formula & symmetry & system & functional & remark & result \\
\hline
lanthanum molybdenum sulfide (LaMo$_{6}$S$_{8}$) & No. 148 & neutral La$_{Mo}$ defect, calculated in a cell of 30 atoms & PBE & - & density of states within about 0.4 eV of the Fermi level 0.251 states/eV per atom \\
NiMn & No. 166 & - & r²SCAN & doubtful & energy of formation 0.36 eV per atom \\